| Crystal | Space group | Case | Method | Remark | Lowest principal value of the saddle's elastic dipole less the ground state's orientation average (positive if it expands the crystal) [eV] | Middle principal value of the saddle's elastic dipole less the ground state's orientation average (positive if it expands the crystal) [eV] | Highest principal value of the saddle's elastic dipole less the ground state's orientation average (positive if it expands the crystal) [eV] |
|---|---|---|---|---|---|---|---|
| zinc-blende GaAs | F-43m | vacancy-assisted diffusion of substitutional Zn on Ga sites, path: the lowest for long-range travel, charge -4 | HSE06 | the pair may not be bound; a rival form or path lies close; the same calculation in r2SCAN missed its lab check | -4.4 | -0.2 | 4.6 |